DFT results

HSE06 run on interstitial H near the interface of SiO2 on Si(001), 2.7 Å into the amorphous SiO2 from interface 1, bonded to 1 O at charge +1, bonded to 1 Si at charge -1 (remark: one site in one model; shallow levels aren't counted; its depth differs with its charge) finished: stable charge with the Fermi level at the VBM of Si = 1 e, stable charge with the Fermi level at the CBM of Si = -1 e